Simulation summary

We ran r²SCAN+rVV10 on the PtRbCsGe2(10-1) surface in P-1, no. 2 and found that its surface energy is 0.46 J/m².